Calculated properties

compound & space group & system & functional & remark & result \\
\hline
Bi3K4SbO12(10-11) surface & R3 & - & DFT (r2SCAN) & may be polar & surface formation energy 0.78 J/m² \\
VLiF6 & R3 & - & r²SCAN+U+rVV10 & - & magnetic moment per atom 0.00 μB per atom \\
Pt2Ir3Re & P2/m & - & DFT (r2SCAN) & - & atomic volume 14.6 A^3/atom \\
BaCdSiTe4 & I222 & - & r²SCAN+rVV10 & - & magnetic moment per atom 0.00 μB per atom \\
Nb5Pb9Se19 & Amm2 & non-spin-polarized & r²SCAN+rVV10 & - & formation energy -0.78 eV/atom \\
Zr2WOs3 & R-3m & - & DFT (r2SCAN) & - & formation energy -0.38 eV/atom \\
BeSi2C3 & P63/mmc & - & DD-r²SCANH & - & Eg^dir − Eg (DD-r2SCANH) 1.26 eV \\
Cu2SrSiSe4 & I222 & - & r²SCANh & - & atomic volume 23.6 A^3/atom \\
Ni21Cd5In9Sb7 & P3 & - & DFT (r2SCAN) & - & B0 114 GPa \\
Tl2Ag7Zn16Al7Te32 & Cm & - & DFT (r2SCAN) & - & density ρ 5.57 g/cc; energy above the convex hull of competing phases 34 meV per atom; cohesive energy (E_coh) 2.74 eV/atom \\
Co3ZrMgCaNaSi3 & P4mm & - & r²SCAN+rVV10 & - & magnetic moment per atom 0.00 μB per atom \\
Zr2Si3S(010) surface & Cmcm & slab: large & DFT (r2SCAN) & - & hydrogen adsorption energy calculated with the r²SCAN functional 0.76 eV \\
Ti7N8(0001) surface & P-3m1 & - & DFT (r2SCAN) & - & surface formation energy 0.65 J/m² \\
Hf6Sc8N9 & R-3m & dilute O impurity & DFT (r2SCAN) & - & solution energy of O on the N site -7.61 eV; solution energy of O on the N site at saturation -0.60 eV; change in supercell volume on replacing one nitrogen atom with oxygen -1.8 Å^3 \\
nickel(II) stannate (NiSnO3) & R3c & - & hybrid DFT (HSE06) & - & magnetic moment per atom 0.00 μB per atom \\
LaCu16Ga8Al7Te32 & P-4 & - & HSEsol & - & magnetic moment per atom 0.00 μB per atom \\
SrPtSb & P-6m2 & - & DFT (r2SCAN) & - & atomic volume 27.0 A^3/atom \\
Ag2HgSiTe2Se2 & C2 & - & r²SCAN+rVV10 & - & density ρ 6.44 g/cc; energy above the convex hull of competing phases 67 meV per atom; cohesive energy (E_coh) 2.98 eV/atom \\
ReAl3O6 & R-3 & - & DFT (r2SCAN) & - & computed minimum direct energy gap 0.43 eV; computed Eg^SOC 0.25 eV \\
Ti2GaAl & P4/mmm & (111) surface & DFT (r2SCAN) & - & surface formation energy 1.80 J/m² \\
CrB-type AlHf(010) surface & - & slab: large & DFT (r2SCAN) & - & fluorine adsorption energy calculated with the r²SCAN functional -1.57 eV \\
Al3Ti2MgSc & P-6m2 & - & DFT (r2SCAN) & - & max. atomic moment 0.62 μ_B; spontaneous magnetization 0.00 T; magnitude of the spin polarisation P at the Fermi energy 0.00 %; ferromagnetic stabilization energy relative to the lowest competing magnetic order -16.4 meV per magnetic atom \\
Y3Ge5 & Fdd2 & - & DFT (r2SCAN) & - & mean formation energy of a set of vacancies 0.89 eV \\
W6Ti7O30 & P3 & - & DFT (r2SCAN) & - & formation energy -2.72 eV/atom \\